Calculated properties

According to r2SCAN+rVV10//rev-vdW-DF2, the reaction Ru(acac)2(CO)2* → Ru(acac)2(CO)* + CO* on Ru(10-15) precovered with 1.2 acac per nm² (1.69 nm² cell, acac: acetylacetonate) (remark: the same calculation in rev-vdW-DF2 missed its lab check on clean surfaces' barriers; any barrier to entering the layer is left out) has an apparent activation energy relative to the gas-phase reactant of -3.21 eV. At the rev-vdW-DF2 level, the elementary step N2H4* → NH2NH* + H* on (CH3)3CN-covered Mo(321) with 3.0 preadsorbed (CH3)3CN per nm² (surface cell area 1.67 nm²) (remark: this method missed its lab check on clean surfaces' barriers; the layer has a lower arrangement that the search missed; the search may have missed a lower arrangement of the layer; any barrier to entering the layer is left out) shows an apparent activation energy relative to the gas-phase reactant of -1.04 eV. At the r2SCAN+rVV10//rev-vdW-DF2 level, the elementary step Ir(CH2CHCH2)(CO)3* → Ir(CH2CCH2)(CO)3* + H* on NH-covered Ir(111) with 5.6 preadsorbed NH per nm² (surface cell area 1.61 nm²) (remark: the same calculation in rev-vdW-DF2 missed its lab check on clean surfaces' barriers; the layer has a lower arrangement that the search missed; the layer rearranges into a higher form than its reference, and a lower one may exist; the search may have missed a lower arrangement of the layer) shows an apparent activation energy relative to the gas-phase reactant of -3.23 eV and a change in apparent activation energy relative to the clean surface, both measured from the gas phase of 0.93 eV. According to r2SCAN+rVV10//rev-vdW-DF2, the reaction Rh(C2H4)2(acac)* → Rh(CH3C(O)CHC(CH2)O)(C2H4)2* + H* on Rh(111) precovered with 1.3 acac per nm² (1.57 nm² cell, acac: acetylacetonate) (remark: the same calculation in rev-vdW-DF2 missed its lab check on clean surfaces' barriers; any barrier to entering the layer is left out; the slab's lower magnetic state isn't used) has an apparent activation energy relative to the gas-phase reactant of -2.46 eV.